non-crystalline Ga-Zn oxide of metal composition Ga:Zn = 2:1, O vacancy (charge +1; the missing O was bonded to 2 Ga and 2 Zn; nearest metals Zn at 1.8 Å, Zn at 1.8 Å, Ga at 2.1 Å, Ga at 2.4 Å and Ga at 3.5 Å) | DFT-HSE06 (remark: not checked against measurements; a learned potential made the glass) | energy relative to the mean of the two neighbouring charge states (positive if this form is never stable) 0.62 eV
AlH₂(CH₃O) on the Al-terminated (110) surface of D0₂₃ ZrAl₃ | detailed balance with unit sticking on RPBE//rev-vdW-DF2 (remark: the same calculation in rev-vdW-DF2 missed its lab check on binding energies) | log10 of the desorption rate constant in s⁻¹ (200 °C) -1.5 | log10 of the desorption rate constant in s⁻¹ (300 °C) 1.8 | log10 of the desorption rate constant in s⁻¹ (400 °C) 4.1
clean GaAs(001)-(2×4)β2, reaction H2O(g) → OH* + H* (dissociative adsorption; OH goes to the Ga atom and H to the As atom) at a threefold atom at the trench's edge and the dimer atom that it bears (bare Ga and bare As), surface supercell of 2.55 nm² | r2SCAN+rVV10 | zero-point correction to the activation barrier (from the adsorbed state) -0.17 eV | zero-point correction to the transition-state energy (relative to the separated reactants) -0.08 eV | zero-point correction to the adsorption energy before reaction 0.09 eV | zero-point correction to the reaction energy (from the separated reactants to the product) -0.02 eV
non-crystalline Ga-Zn oxide of metal composition Ga:Zn = 5:1, O atom (bonded to 3 Ga; 2.62 Å from the defect) (the higher in shift of 2 such) at interstitial H (charge -1; as H on metal; nearest metals Ga at 1.6 Å, Ga at 2.6 Å, Ga at 2.7 Å, Ga at 2.8 Å and Zn at 2.9 Å) | DFT-r2SCAN (remark: not checked against measurements; a learned potential made the glass; usually not the lowest form at this charge; without the cell's charged background, about 0.2 eV higher per unit of positive charge; with the core hole its sign may differ) | initial-state O 1s binding-energy shift (relative to its element's mean in the defect-free film) 0.54 eV | initial-state O 1s binding-energy shift (relative to the same atom without the defect) 0.61 eV
amorphous SiO2 with 4.1 OH per nm², band of the Si-O stretch of OH bonded to Si (the lower in wavenumber of 2 such; 2 modes per cell) at the reacting site after the step O-H* + SiMe3(OEt) → O-SiMe2(OEt)* + CH4, 1.5 nm² cell | rev-vdW-DF2 (remark: one small patch, and a learned potential made the glass; the product may have lower forms) | mean length of the stretching bonds 1.635 Å
bare Mo(110), band of the antisymmetric C-H stretch of CH3 bonded to Al (2 modes per cell) at the reacting site after the step AlHMe2 → AlMe2* + H*, 1.1 nm² cell | DFT-PBEsol (remark: such values missed their lab check in r2SCAN+rVV10; the product may have lower forms) | harmonic wavenumber (intensity-weighted mean) 3044 cm-1
Ge_Al defect near the interface between amorphous Al₂O₃ and the amorphous InGaZnO₄ beneath it, layer: amorphous Al₂O₃, distance from interface 2: 0.5 Å, bonded atoms: 4 O | DFT-HSE06 (remark: one site in one model; shallow levels aren't counted) | stable charge across the gap of amorphous InGaZnO4 1 e
Al1 Sb1 (space group F4̄3m, #216), under uniaxial tension along [110], all other stress components relaxed | DFT-PBEsol (remark: the same calculation in r2SCAN missed its lab check) | ideal tensile strength (first peak of the true stress) 8.47 GPa
gaseous Te(iPr), name: isopropyltellurium | binary-encounter-Bethe (BEB) theory on G0W0 levels//ωB97X-D3(BJ) (remark: not checked against measurements; a structure keeps a stray imaginary mode) | total electron-impact ionization cross section at 8 eV 0.0370 Å² | total electron-impact ionization cross section at 10 eV 0.863 Å² | total electron-impact ionization cross section at 12 eV 2.03 Å² | total electron-impact ionization cross section at 15 eV 3.93 Å² | total electron-impact ionization cross section at 20 eV 7.29 Å² | total electron-impact ionization cross section at 30 eV 11.7 Å²
an O vacancy with added S near the interface of amorphous La2O3 on amorphous SiO2, 1.8 Å into the amorphous La2O3 from interface 1 | DFT-r2SCAN (remark: one site in one model; a metastable level in HSE06; the defect moves or rebonds away from this site; includes a wider rearrangement of the stack; an unsure charge correction; its depth differs with its charge; the same calculation in HSE06 missed its lab check) | transition level above valence band of amorphous La2O3 (+4/+3) 2.40 eV | transition level above valence band of amorphous La2O3 (+2/+1) 2.43 eV
amorphous SnO2, one Ne atom, at one cell's lowest site, centred 2.7 Å from the nearest atom of the undisturbed glass, closest contact Ne to O 2.73 Å | r2SCAN on r2SCAN+rVV10 geometries (remark: not checked against measurements; a learned potential made the glass) | solution energy (from the free gas, negative if bound) 0.00 eV
diamond cubic Si (space group Fd-3m), B on Si's site next to interstitial Fe, net spin 4 μB at charge +1 and 3 μB at charge 0 | HISS | mass-weighted displacement ΔQ between the charge states (+1/0) 1.17 amu^½ Å | largest displacement of an atom between the charge states (+1/0) 0.09 Å
Mg/Ta-codoped Hf₀.₅Zr₀.₅O₂ in the antipolar Pbca phase, 3.12 cation% Mg and 6.25 cation% Ta, stress-free, Zr₁₅Hf₁₄Ta₂MgO₆₄ SQS supercell, one configuration | DFT (LDA) (remark: not checked against measurements) | energy relative to the polar Pca21 phase -15.7 meV per formula unit
monoclinic HfO₂, Cu at an interstitial site adjacent to Ca on the Hf site (Cuᵢ–Ca_Hf), charge +2, spin 1/2, about C1 symmetry, nucleus: Ca with 7 O at 2.18 to 2.39 Å and 1 Cu at 2.56 Å, part of the defect, 2.37 Å from the atom with the most spin | DFT-HSE06 | quadrupole coupling eQVzz/h of ⁴³Ca -2.51 MHz | field-gradient asymmetry η 0.44 | net spin on the atom (in its Voronoi cell) 0.007 electrons | net s spin on the atom (in its PAW sphere) 0.001 electrons | net p spin on the atom (in its PAW sphere) 0.002 electrons | net d spin on the atom (in its PAW sphere) 0.003 electrons
4H-SiC, H at an interstitial site adjacent to Mg on the Si site (Hᵢ–Mg_Si), most favourable atomic arrangement for each defect charge | DD-r2SCAN (remark: not checked against measurements) | transition level above valence band (+1/0) 0.37 eV | pressure coefficient of the transition level's height above the valence band (+1/0) 5 meV/GPa | pressure coefficient of the transition level's depth below the conduction band (+1/0) -2 meV/GPa
Co (space group Fm3̄m, #225), under uniaxial tension along [111], all other stress components relaxed | DFT-PBEsol (remark: past the first instability in PBEsol) | volume change (at 12.5% tensile strain) 8.4 % | volume change (at 15% tensile strain) 10.2 % | volume change (at 17.5% tensile strain) 12.0 % | volume change (at 20% tensile strain) 13.9 % | volume change (at 22.5% tensile strain) 15.8 % | volume change (at 25% tensile strain) 17.7 %